Calculated properties

compound	system	theory	remark	result
amorphous Ga2O3 (a-Ga2O3)	O atom (bonded to 3 Ga; 3.67 Å from the defect) at an O vacancy (charge +2; the missing O was bonded to 3 Ga; nearest metals Ga at 2.4 Å, Ga at 2.4 Å, Ga at 3.0 Å, Ga at 3.2 Å and Ga at 3.5 Å)	HSE06 on r²SCAN geometries	such values missed their lab check; a learned potential made the glass; includes a lasting rearrangement of the glass	¹⁷O quadrupole coupling constant (C_Q) 5.67 MHz
amorphous phase of InGaZnO4 (270 K/ps quench)	O atom (bonded to 1 In, 2 Ga and 1 Zn at 1.88 to 2.28 Å), defect-free, melt-quenched sample 6	r²SCAN with semicore states	such values missed their lab check; a learned potential made the glass	¹⁷O quadrupole coupling constant (C_Q) 3.45 MHz
amorphous oxide with a metal composition of In:Ga:Zn = 1:1:4	O atom (neighbours Zn at 1.87 Å (which has 4 O), Zn at 2.07 Å (4 O), In at 2.10 Å (5 O), Zn at 2.44 Å (5 O); 3.99 Å from the defect) at an O vacancy (charge 0; the missing O was bonded to 1 Ga and 2 Zn; nearest metals Ga at 1.5 Å, Zn at 1.7 Å, Zn at 1.7 Å, Zn at 3.4 Å and Zn at 3.4 Å)	LAK on r²SCAN geometries	such values missed their lab check; a learned potential made the glass	¹⁷O quadrupole coupling constant (C_Q) 2.67 MHz; EFG tensor asymmetry 0.56
amorphous indium gallium oxide with an atomic In:Ga ratio of 1:1	O atom (bonded to 3 In and 1 Ga; 3.24 Å from the defect) at an O vacancy holding one H (charge -1; as H on metal; the missing O was bonded to 3 In; nearest metals In at 1.7 Å, In at 1.9 Å, In at 2.4 Å, Ga at 3.4 Å and In at 3.4 Å)	HSE06 on r²SCAN geometries	such values missed their lab check; a learned potential made the glass; metals trap two of the electrons, and in HSE06 such forms are almost never as stable as charge +1	¹⁷O quadrupole coupling constant (C_Q) 1.24 MHz
amorphous oxide with a metal composition of In:Ga:Zn = 3:1:2	O atom (bonded to 2 In and 1 Ga; 3.67 Å from the defect) at interstitial H (charge +1; as a hydroxyl; nearest metals Zn at 2.3 Å, Zn at 2.3 Å, Zn at 2.5 Å, In at 2.6 Å and In at 2.7 Å)	LAK on r²SCAN geometries	such values missed their lab check; a learned potential made the glass	¹⁷O quadrupole coupling constant (C_Q) -3.24 MHz
amorphous gallium zinc oxide with an atomic Ga:Zn ratio of 1:2	O atom (bonded to 1 Ga and 2 Zn; 3.75 Å from the defect) at an O vacancy (charge 0; the missing O was bonded to 1 Ga and 2 Zn; nearest metals Zn at 1.4 Å, Ga at 1.5 Å, Zn at 2.2 Å, Ga at 3.2 Å and Ga at 3.5 Å)	r2SCAN meta-GGA	such values missed their lab check; a learned potential made the glass	¹⁷O quadrupole coupling constant (C_Q) 5.76 MHz; EFG tensor asymmetry 0.71
amorphous gallium zinc oxide with an atomic Ga:Zn ratio of 2:1	O atom (bonded to 2 Ga and 1 Zn; 2.89 Å from the defect) at an O vacancy (charge 0; the missing O was bonded to 1 Ga and 2 Zn; nearest metals Zn at 1.3 Å, Ga at 1.8 Å, Zn at 2.8 Å, Ga at 3.0 Å and Zn at 3.1 Å)	HSE06 on r²SCAN geometries	such values missed their lab check; a learned potential made the glass; includes a lasting rearrangement of the glass	¹⁷O quadrupole coupling constant (C_Q) 5.65 MHz
amorphous In-Ga-Zn oxide (In:Ga:Zn = 3:1:1)	O atom (bonded to 2 In and 1 Zn at 1.91 to 2.11 Å), defect-free, quenched sample 4	r²SCAN with semicore states	such values missed their lab check; a learned potential made the glass	¹⁷O quadrupole coupling constant (C_Q) 4.16 MHz
amorphous oxide with a metal composition of In:Ga:Zn = 2:1:2	O atom (bonded to 2 In and 2 Ga; 2.88 Å from the defect) at an O vacancy holding one H (charge +1; as H on metal; the missing O was bonded to 1 In, 1 Ga and 2 Zn; nearest metals Zn at 2.0 Å, Zn at 2.0 Å, Ga at 2.2 Å, In at 2.9 Å and Zn at 3.1 Å)	HSE06 on r²SCAN geometries	such values missed their lab check; a learned potential made the glass; includes a lasting rearrangement of the glass	¹⁷O quadrupole coupling constant (C_Q) -2.83 MHz
amorphous indium zinc oxide with an atomic In:Zn ratio of 1:2	O atom (bonded to 5 Zn at 2.02 to 2.26 Å), defect-free, melt-quenched sample 2	r2SCAN meta-GGA	such values missed their lab check; a learned potential made the glass	¹⁷O quadrupole coupling constant (C_Q) 1.98 MHz; EFG tensor asymmetry 0.55
amorphous In-Ga-Zn oxide (In:Ga:Zn = 2:3:1)	O atom (bonded to 2 Ga and 2 Zn at 1.87 to 2.28 Å), defect-free, quenched sample 1	r2SCAN meta-GGA	such values missed their lab check; a learned potential made the glass	¹⁷O quadrupole coupling constant (C_Q) 3.67 MHz; EFG tensor asymmetry 0.72
amorphous In2O3 (a-In2O3)	O atom (bonded to 3 In; 2.72 Å from the defect) at an O vacancy (charge +2; the missing O was bonded to 4 In; nearest metals In at 2.5 Å, In at 2.6 Å, In at 2.6 Å, In at 2.8 Å and In at 3.3 Å)	HSE06 on r²SCAN geometries	such values missed their lab check; a learned potential made the glass	¹⁷O quadrupole coupling constant (C_Q) 6.09 MHz
amorphous oxide with a metal composition of In:Ga:Zn = 1:2:1	O atom (bonded to 1 In and 2 Ga; 2.74 Å from the defect) at interstitial H (charge -1; as a hydroxyl; nearest metals Ga at 2.4 Å, Zn at 2.5 Å, Zn at 2.5 Å, In at 2.6 Å and Ga at 2.8 Å)	LAK on r²SCAN geometries	such values missed their lab check; a learned potential made the glass; metals trap two of the electrons, and in HSE06 such forms are almost never as stable as charge +1	¹⁷O quadrupole coupling constant (C_Q) 4.31 MHz
amorphous In-Zn oxide (In:Zn = 1:1)	O atom (bonded to 3 In and 1 Zn; 3.15 Å from the defect) at an O vacancy (charge +2; the missing O was bonded to 4 In; nearest metals In at 2.3 Å, In at 2.3 Å, In at 2.3 Å, In at 2.5 Å and In at 3.3 Å)	HSE06 on r²SCAN geometries	such values missed their lab check; a learned potential made the glass; the structure isn't a minimum in HSE06; includes a lasting rearrangement of the glass	¹⁷O quadrupole coupling constant (C_Q) -1.48 MHz